DFT results

With DFT (r2SCAN), we obtain for an In atom (bonded to 5 O and 1 H; to 6 O without the defect; 2.18 Å from the defect) at an O vacancy holding one H (charge +1; as H on metal; the missing O was bonded to 2 In and 2 Zn; nearest metals Zn at 1.8 Å, In at 2.2 Å, In at 2.2 Å, Zn at 2.9 Å and Zn at 3.5 Å) in a-In–Ga–Zn–O with cation ratio In:Ga:Zn = 5:1:3 (remark: such values missed their lab check, which had only other elements; a learned potential made the glass; the sign means little, as η is near 1) a quadrupole coupling C_Q of ¹¹⁵In of -198 MHz and a field-gradient asymmetry η of 0.94.
Calculations on an O atom (bonded to 4 Zn; 3.28 Å from the defect) at an O vacancy holding one H (charge -1; as H on metal; the missing O was bonded to 2 In and 2 Zn; nearest metals In at 2.2 Å, In at 2.3 Å, Zn at 2.4 Å, Ga at 2.9 Å and Zn at 3.0 Å) in a-In–Ga–Zn–O with cation ratio In:Ga:Zn = 2:1:3 with DFT (r2SCAN) (remark: not checked against measurements; a learned potential made the glass; it may ionize in a larger cell; metals trap two of the electrons, and in HSE06 such forms are almost never as stable as charge +1; without the cell's charged background, about 0.2 eV higher per unit of positive charge; with the core hole its sign may differ) yield an initial-state O 1s binding-energy shift (relative to its element's mean in the defect-free film) of 0.52 eV and an initial-state O 1s binding-energy shift (relative to the same atom without the defect) of 0.18 eV.
With RPBE on r²SCAN geometries, we obtain for migration of the Cr_Ti–Va_Ti pair in tetragonal Ti2CN [I41/amd, no. 141] (an ordered alloy) a magnetic moment of Cr (at the transition state) of 1.16 μB.
With r²SCAN+rVV10, we obtain for the band of the bend of OH bonded to Si (mixed with the antisymmetric N-C stretch of CH3 bonded to N; rock of CH3 bonded to N; the higher in wavenumber of 2 such; 2 modes per cell) at the reacting site before the step O-H* + O-Hf(C5H5)(NMe2)2* → (O)2Hf(C5H5)(NMe2)* + HNMe2 (earlier: HfCp(NMe2)3 binds at O-H and loses NMe2 as HNMe2) on amorphous SiO2 slab bearing 4.1 OH per square nanometer of surface (1.5 nm² cell) (remark: not checked against measurements; one small patch, and a learned potential made the glass) an infrared intensity (per cell, field normal to the surface) of 28 km/mol.
Calculations on the step CH3OH* → CH3* + OH* on the (111) surface of iridium precovered with 1.9 (Cp) per nm² (1.61 nm² cell) with rev-vdW-DF2 (remark: this method missed its lab check on clean surfaces' barriers; the layer has a lower arrangement that the search missed) yield an activation barrier from the adsorbed reactant of 1.85 eV, a reverse activation barrier from the separately adsorbed products of 2.06 eV and an energy of the transition state relative to the gas-phase reactant of 1.29 eV.
With r²SCAN on r²SCAN+rVV10 geometries, we obtain for a Cl atom (in Cl2OV; bonded to V; one of 2 alike) of the adsorbed product of the step N-H* + VOCl3 → N-VOCl2* + HCl on (0001) surface of β-Si3N4 with NH2 and NH coverages of 6.0 and 6.0 nm⁻² (coverage 0.67 per nm²) (remark: the product may have lower forms; less sure, as electrons probably drifted into a level that the hole pulls down) a Bader charge of Cl (with the core hole, counting its charge) of 0.09 e and an adsorbate's gain of Bader electrons with the core hole (which overstates the charge transfer) of 0.31.
Calculations on a Si vacancy with added H near the interface of Si4O5N2 on Si(001) (3.4 Å into the Si from interface 1) with TASK (remark: one site in one model; shallow levels aren't counted) yield a stable charge with the Fermi level at the VBM of Si of 0.00 e and a stable charge with the Fermi level at the CBM of Si of -1 e.
Calculations on interstitial O in the Ru(10-10) subsurface (the most weakly bound atom of an adsorbed layer of 10.1 O atoms/nm² (7 per cell), with the others left on the surface, most stable site up to 2.15 Å deep) with RPBE on rescaled rev-vdW-DF2 geometries (remark: the same calculation in rev-vdW-DF2 missed its lab check on pure metals) yield an energy relative to O on the surface of 2.49 eV.
Calculations on monoclinic gallia [C2/m, no. 12] (β-gallia-type structure, axes b < c < a, β = 104°, in compression along [001], other stresses relaxed) with DFT (r2SCAN) yield a transverse strain (perpendicular to the load and to [010], at 0.8% compressive strain) of 0.5 %, a transverse strain (perpendicular to the load and to [010], at 2% compressive strain) of 1.4 %, a transverse strain (perpendicular to the load and to [010], at 4% compressive strain) of 2.6 %, a transverse strain (perpendicular to the load and to [010], at 6% compressive strain) of 3.8 %, a transverse strain (perpendicular to the load and to [010], at 8% compressive strain) of 5.0 % and a transverse strain (perpendicular to the load and to [010], at 10% compressive strain) of 6.3 %.
With r²SCAN on HSE06 geometries, we obtain for Al_Zr-Ga_Hf in HZO [Pc, no. 7] (polar orthorhombic phase, Hf and Zr in alternate (001) planes, charge -1, spin 1/2, about C1 symmetry, nucleus: Al with 6 O at 1.92 to 2.00 Å, part of the defect, 1.95 Å from the atom with the most spin) (remark: this charge is never the stable one; the isotropic part lacks core polarization) an isotropic ²⁷Al hyperfine coupling a of -24.4 MHz and an axial ²⁷Al hyperfine coupling b (A∥ = a + 2b) of 0.85 MHz.
With r²SCAN+rVV10, we obtain for the ligand transfer Cl* + BBr3 → Br* + BClBr2, which hands Br to a top Ni atom (originally bonded to 5 Cl) on NiCl2 (10-14) (1.44 nm² cell) (remark: not checked against measurements) an adsorption energy before reaction (negative if bound) of -0.90 eV, a reaction energy (from the separated reactants to the separated products) of -0.25 eV, a reaction energy (from the separated reactants to the adsorbed products, before desorption) of -0.75 eV and a desorption energy of the gaseous product of 0.50 eV.
Calculations on I-precovered Mo(110) (5.3 I per nm²) with adsorbed HCOO (1.12 nm² cell) with rev-vdW-DF2 yield a shortest bond from adsorbate O to surface Mo of 2.11 Å, a O-C bond length within the adsorbate of 1.27 Å and a C-H bond length within the adsorbate of 1.10 Å.
Calculations on an O atom (bonded to 1 In and 2 Ga; 3.10 Å from the defect) at interstitial H (charge -1; as a hydroxyl; nearest metals Ga at 2.5 Å, In at 2.7 Å, Ga at 2.8 Å, Ga at 3.0 Å and In at 3.1 Å) in amorphous In-Ga oxide (In:Ga = 1:2) with DFT (r2SCAN) (remark: such values missed their lab check; a learned potential made the glass; metals trap two of the electrons, and in HSE06 such forms are almost never as stable as charge +1) yield a quadrupole coupling C_Q of ¹⁷O of 4.47 MHz and a field-gradient asymmetry η of 0.69.
Calculations on Ga_Al-O_i in α-aluminium oxide (charge +1, spin 1/2, about C1 symmetry, nucleus: O with 3 Al at 1.87 to 2.01 Å and 1 Ga at 2.06 Å, 3.39 Å from the atom with the most spin) with r²SCAN on HSE06 geometries (remark: in a test radical the isotropic part was over 25% off the all-electron value) yield an isotropic ¹⁷O hyperfine coupling a of -11.9 MHz and an axial ¹⁷O hyperfine coupling b (A∥ = a + 2b) of -6.51 MHz.
With r²SCAN with half a core hole, we obtain for the O atom (of those within 4 Å) whose 1s level changes most at an O vacancy (charge +2) in amorphous In-Ga-Zn oxide (In:Ga:Zn = 10:1:1) (remark: such values missed their lab check; a learned potential made the glass; some sites aren't minima in HSE06; some sites include a lasting rearrangement of the glass) a shift of the centroid of the O K-edge absorption (relative to the same atom without the defect, mean over 33 sites) of -0.19 eV, a shift of the centroid of the O K-edge absorption (relative to the same atom without the defect, lowest of 33 sites) of -0.99 eV, a shift of the centroid of the O K-edge absorption (relative to the same atom without the defect, highest of 33 sites) of 0.54 eV, a scatter (1σ) of the shift of the centroid of the O K-edge absorption (over 33 sites) of 0.30 eV, a shift of the centroid of the O K-edge absorption (relative to the same atom without the defect, mean over the 3 sites where it's bonded to 2 In, 1 Ga and 1 Zn) of -0.42 eV and a shift of the centroid of the O K-edge absorption (relative to the same atom without the defect, mean over the 6 sites where it's bonded to 3 In) of -0.04 eV.
Calculations on interstitial O near the interface of amorphous HfO2 on amorphous InGa3Zn2O8 (0.2 Å into the amorphous InGa3Zn2O8 from interface 1, bonded to 1 Hf + 1 O + 1 Zn at charge 0, bonded to 1 Hf + 1 In + 1 Zn at charge -2) with hybrid DFT (HSE06) (remark: one site in one model; the glass itself may hold the carrier; includes a wider rearrangement of the stack; the defect moves or rebonds away from this site; not converged with the cell's size; its depth differs with its charge; this method missed its lab check) yield a transition level above valence band of amorphous InGa3Zn2O8 (0/-2) of 1.98 eV, a transition level below conduction band of amorphous InGa3Zn2O8 (0/-2) of 0.88 eV, a transition level above valence band of amorphous HfO2 (0/-2) of 1.42 eV and a transition level below conduction band of amorphous HfO2 (0/-2) of 4.13 eV.
With RPBE, we obtain for diffusion of the substitutional Ag–V_Ni complex along the [1-10]-axis Σ3 (111) symmetric tilt grain boundary of NiAl (CsCl type) (remark: not checked against measurements; a lower path may exist) a migration barrier (along [1-10]) of 2.55 eV, a migration barrier (along [11-2]) of 2.55 eV, a migration barrier in the easiest direction minus the bulk's of 0.22 eV and a migration barrier in the easiest direction minus the bulk's, plus the segregation energy of -0.64 eV.
Calculations on a Ga atom (bonded to 5 O; 3.44 Å from the defect) at an O vacancy (charge 0; the missing O was bonded to 1 In, 1 Ga and 1 Zn; nearest metals In at 2.3 Å, Zn at 2.3 Å, Ga at 2.6 Å, Ga at 2.6 Å and Zn at 3.2 Å) in a-In–Ga–Zn–O with cation ratio In:Ga:Zn = 1:4:1 with DFT (r2SCAN) (remark: not checked against measurements; a learned potential made the glass; it may ionize in a larger cell; includes a lasting rearrangement of the glass; with the core hole its sign may differ) yield an initial-state Ga 1s binding-energy shift (relative to its element's mean in the defect-free film) of -0.17 eV and an initial-state Ga 1s binding-energy shift (relative to the same atom without the defect) of -0.10 eV.
Calculations on Si diffusion along the Σ17 (530)[001] symmetric tilt grain boundary in bcc W with RPBE (remark: the same calculation in r2SCAN missed its lab check) yield a migration barrier of the pair of substitutional Si and a vacancy on W sites (along [3-50]) of 1.93 eV, a migration barrier of the Si interstitial or interstitialcy (along [001]) of 1.95 eV and a migration barrier of the Si interstitial or interstitialcy (along [3-50]) of 3.03 eV.
With DFT (r2SCAN), we obtain for Ca at the Cu(111)/Ru(0001) coincidence interface (one solute atom per 0.72 nm², matched at 13:12 surface cells, rotated by 16.1°, Ru strained by -2.7% and -2.7%) (remark: this method missed its lab check; an idealized interface, with no sites tried inside the Ru; the conductor would break within itself first) a Rice-Wang change in the work of separation per solute atom (negative if embrittling) (solute on the Cu fracture surface) of -1.89 eV and a change in the work of separation per area (solute on the Cu fracture surface) of -0.42 J/m².
With optB88-vdW//rev-vdW-DF2, we obtain for RuO4* → RuO3* + O* over RuSi(110) in the CsCl structure type, Ru/Si-terminated, carrying 7.2 CH3/nm² (0.97 nm² cell) (remark: the same calculation in rev-vdW-DF2 missed its lab check on clean surfaces' barriers; the surface itself rearranges; an adsorbed state may be short-lived; no saddle, and the path may rise further) an energy of the proposed path's top above the adsorbed reactant of 0.32 eV.
Calculations on a Ga atom (bonded to 5 O at 1.87 to 2.04 Å) in amorphous In-Ga oxide (In:Ga = 1:5) (defect-free, quenched sample 8) with HSE06 on r²SCAN geometries (remark: such values missed their lab check; a learned potential made the glass) yield a quadrupole coupling C_Q of ⁷¹Ga of 9.6 MHz.
Calculations on a Ga atom (bonded to 4 O and 1 H; to 4 O without the defect; 1.81 Å from the defect) at an O vacancy holding one H (charge +1; as H on metal; the missing O was bonded to 3 Ga; nearest metals Ga at 1.8 Å, Ga at 1.9 Å, Ga at 2.8 Å, Ga at 3.5 Å and Ga at 3.7 Å) in amorphous ternary oxide containing gallium and zinc in a mole ratio of 2 to 1 with DFT (r2SCAN) (remark: such values missed their lab check; a learned potential made the glass; includes a lasting rearrangement of the glass) yield a quadrupole coupling C_Q of ⁷¹Ga of -28.1 MHz and a field-gradient asymmetry η of 0.50.
With HSE06 ΔSCF on r²SCAN+rVV10 geometries, we obtain for a C atom (bonded to 3 H and Si; one of 3 alike) of intact adsorbed SiHMe3 on fluorinated monoclinic HfO2(-111) surface (18.3 F/nm²) (coverage 0.76 per nm²) (remark: not checked against measurements; the surface is metastable, as it has a lower form; a bond of the surface opens) a core-level C 1s binding-energy shift (relative to C bonded to 3 H and Si in gaseous SiHMe3) of -0.09 eV.
Calculations on a surface Zn atom (bonded to O and 2 F, and to 2 F of the adsorbate; 2.6 Å below the adsorbate-free surface's top heavy atom) beside intact adsorbed MoF6 on wurtzite ZnO(10-10) face after fluorination to 11.9 F atoms per nm² (coverage 0.75 per nm²) with HSE06 ΔSCF on r²SCAN+rVV10 geometries (remark: its lab check passed, but had no case like this; the surface is metastable, as it has a lower form; partly dissociated, with a bond stretched by over 18%; its calibration, in a metal, may not carry over; at best metastable, as a reacted form is lower; a bond of the surface opens) yield a core-level Zn 2p3/2 binding energy (from the vacuum level of the adsorbate-free surface, calibrated to one measured line) of 1029.42 eV.
Calculations on Pb on Mg's site in MgO [Fm-3m] (net spin 1 μB at charge +1 and 0 μB at charge 0) with HISS (remark: such values missed their lab check) yield an emission width at 0 K (electron capture at charge +1) of 0.81 eV and an emission width at 0 K (hole capture at charge 0) of 0.73 eV.
Calculations on a Zn atom (bonded to 4 O at 1.91 to 2.01 Å) in amorphous ternary oxide containing gallium and zinc in a mole ratio of 1 to 1 (defect-free, quenched sample 7) with HSE06 on r²SCAN geometries (remark: such values missed their lab check; a learned potential made the glass) yield a quadrupole coupling C_Q of ⁶⁷Zn of 19.2 MHz.
Calculations on Cr on Ti's site in anatase TiO2 [I41/amd] (net spin 2 μB at charge +2 and 1 μB at charge +1) with hybrid DFT (HSE06) (remark: the same atoms are lower as another defect; the spin is unsure; from an extrapolated curve; such values missed their lab check) yield a relaxation energy (charge +2, from the geometry of charge +1) of 1.14 eV and a Huang Rhys factor (charge +2, from the geometry of charge +1) of 26.
Calculations on the elementary step SiH2Cl2(ads) → SiH2Cl(ads) + Cl(ads) on Ni-terminated δ-Ni2Si(100) (cell axes b < a < c) at Ni precoverage of 22.9 nm⁻² (1.05 nm² cell) with optB88-vdW//rev-vdW-DF2 (remark: not checked against measurements; an adsorbed state may be short-lived; it may split as it lands) yield a reaction energy (each species adsorbed separately) of -2.01 eV.
With r²SCAN+rVV10//rev-vdW-DF2, we obtain for CO* elimination from Rh(acac)(CO)2* to Rh(acac)(CO)* on Rh(211) precovered by 5.6 Al per nm² (1.78 nm² cell, acac: acetylacetonate) (remark: the same calculation in rev-vdW-DF2 missed its lab check on clean surfaces' barriers; the slab's lower magnetic state isn't used; the clean surface's value is doubtful; it binds differently on the clean surface) an energy of the transition state less that on the clean surface, both relative to the gas of -1.33 eV.
With r²SCAN-D4/SMD//B3LYP-D4, we obtain for the Ge-O hydrolysis step in acidic wet etching of GeO2 (modeled by the Ge(OH)3-OGe(OH)3 cluster) with aqueous H3O⁺ (1 further explicit water, etchant at 1 mol/L, associative path) (remark: this method missed its lab check; with so few waters the separated reactants lie too high, so the etchant seems too reactive) a Gibbs energy of the reactant complex relative to the separated reactants (25 °C) of 13.7 kJ/mol, a Gibbs energy of the first transition state relative to the separated reactants (Ge-O forms, 25 °C) of 30.5 kJ/mol, a Gibbs energy of the first intermediate relative to the separated reactants (adduct, 25 °C) of 25.2 kJ/mol, a Gibbs energy of the second transition state relative to the separated reactants (H transfer, 25 °C) of 40.8 kJ/mol, a Gibbs energy of the second intermediate relative to the separated reactants (adduct, 25 °C) of 36.5 kJ/mol and a Gibbs energy of the third transition state relative to the separated reactants (Ge-O breaks and H transfer, 25 °C) of 49.7 kJ/mol.
Calculations on a surface Ge atom (bonded to 2 Si and Ge, and to Si of the adsorbate; 0.5 Å below the adsorbate-free surface's top heavy atom) beside reacted Si2Cl6 (split into Cl5Si2 (on Ge) and Cl (on Si)) on p(2×2) asymmetric-dimer phase of clean Si0.5Ge0.5(100) (coverage 0.82 per nm²) with PBEsol ΔSCF on r²SCAN+rVV10 geometries (remark: its lab check passed, but had no case like this; one random arrangement of the alloy; a 3p hole stands in for the 3d one; other products may be lower) yield a core-level Ge 3d5/2 binding energy (from the vacuum level of the adsorbate-free surface, calibrated to one measured line) of 34.16 eV and a core-level Ge 3d5/2 binding-energy shift (relative to the substrate's own line) of 0.23 eV.